First-principles data

Compound  Symmetry  Functional  Remark  net magnetization [μ_B/atom]  lab value
Mg8GaSn7As16  I-4, No. 82  HSEsol  -  0.00  -
LiLa(CN2)2  P2_1/m, No. 11  r²SCAN  -  0.00  -
AgCu2SbSe4  I-4, No. 82  r2SCAN+rVV10  -  0.00  -
CaB2C6  P6/mmm, No. 191  r²SCAN  -  0.00  -
ZrTi6Sn4  R-3m  r²SCAN  -  0.00  -
Sc7In3N2  Cmmm  r²SCAN  -  0.00  -
ordered W0.875Mo0.125S2  R3m, No. 160  HSE06+D3  -  0.00  -
Li4Sr3Si2N6  C2/m, No. 12  r2SCAN+rVV10  -  0.00  -
KNa2Bi  Fm-3m, No. 225  r²SCAN  -  0.00  -
YBi7In8O24  P1, No. 1  r2SCANh  -  0.00  -
wurtzite-derived Mg2SbN3  -  HSEsol  -  0.00  -
BaPt4Ge2  P42/mnm  r2SCAN+rVV10  -  0.00  -
ScCr(BO3)2  R-3  r2SCAN+U  the magnetic order is undecided  0.30  -
MoPt3Si4  Pnma, No. 62  GGA-PBEsol  -  0.00  -
NaInSi2O6 clinopyroxene  -  r²SCAN  -  0.00  -
Pd5BiSe  P4/mmm, No. 123  r²SCAN  -  0.00  -
magnetite (Fe3O4)  Fd-3m  r²SCAN  -  0.57  saturation moment per atom 0.586 μB (approximate)
OsCu63  Fm-3m, No. 225  r²SCAN  -  0.00  -
Zn2SeO5  C2/c, No. 15  r²SCAN  -  0.00  -
Mg2VO3  P-3m1, No. 164  HSE  -  0.00  -
La2PtCu3  Fmmm, No. 69  r²SCAN  -  0.00  -
Cu2MgGeTe4  I-42m  HSE06+D3  -  0.00  -
Mn2Si  I4/mmm, No. 139  r²SCAN  -  0.00  -
Hf4CdC3  P6_3/mmc, No. 194  r²SCAN  -  0.00  -